tetragonal HfTiSi (P4/nmm) was studied in PET-OMat-S (machine-learned potential), where its shear modulus (Hill average) equals 56.85 GPa, its Young's modulus (Hill average) equals 149.3 GPa, its energy relative to the P-62m structure equals 5.10 meV/atom and its Poisson's ratio (Hill average) equals 0.313.
rhombohedral Ni₃Zn₃Ge (R3̄m) was studied in HSE, where its shear modulus (Hill average) equals 42.81 GPa, its Young's modulus (Hill average) equals 116.2 GPa, its elastic constant C11 equals 225.1 GPa, its elastic constant C12 equals 110.5 GPa, its elastic constant C13 equals 85.14 GPa and its elastic constant C33 equals 209.9 GPa.
Within PET-OMat-S+D3(BJ) (machine-learned potential), RbPN2 (I4/mcm) is found to have a shear modulus (Hill average) of 9.43 GPa, a Young's modulus (Hill average) of 24.30 GPa, an elastic constant C11 of 48.20 GPa, an elastic constant C12 of 10.41 GPa, an elastic constant C13 of 12.01 GPa and an elastic constant C33 of 20.49 GPa.
Within PET-OMat-S (machine-learned potential), Hf4Pt3NiGe4 (R3m) is found to have a shear modulus (Hill average) of 62.09 GPa, a Young's modulus (Hill average) of 163.2 GPa, an elastic constant C11 of 234.1 GPa, an elastic constant C12 of 109.4 GPa, an elastic constant C13 of 96.50 GPa and an elastic constant C33 of 246.2 GPa.
monoclinic LiCd₂Ti₆C₃ (Cm) was studied in PET-OMat-S (machine-learned potential), where its shear modulus (Hill average) equals 49.37 GPa, its Young's modulus (Hill average) equals 126.7 GPa, its highest zone-centre vibration of the computed cell equals 671.1 cm⁻¹, its energy of mixing from LiTi2C and CdTi2C in the R3m structure equals -33.22 meV/atom, its Poisson's ratio (Hill average) equals 0.283 and its longitudinal speed of sound in a polycrystal equals 5.651 km/s.
orthorhombic Hg₆S₅Se (Pmm2) was studied in GGA-PBEsol, where its shear modulus (Hill average) equals 15.33 GPa, its Young's modulus (Hill average) equals 42.29 GPa, its Poisson's ratio (Hill average) equals 0.380, its longitudinal speed of sound in a polycrystal equals 3.203 km/s, its transverse speed of sound in a polycrystal equals 1.410 km/s and its elastic Debye temperature equals 160.2 K.
rhombohedral Zr₂Cu₃Si (R3̄m) was studied in PET-OMat-S (machine-learned potential), where its shear modulus (Hill average) equals 63.74 GPa, its Young's modulus (Hill average) equals 163.6 GPa, its elastic constant C11 equals 220.7 GPa, its elastic constant C12 equals 91.63 GPa, its elastic constant C13 equals 75.57 GPa and its elastic constant C33 equals 208.7 GPa.
tetragonal Li₃NbO₄ (I4̄2m) was studied in GAM, where its shear modulus (Hill average) equals 32.80 GPa, its Young's modulus (Hill average) equals 82.57 GPa, its elastic constant C11 equals 83.10 GPa, its elastic constant C12 equals 42.69 GPa and its elastic constant C13 equals 45.08 GPa.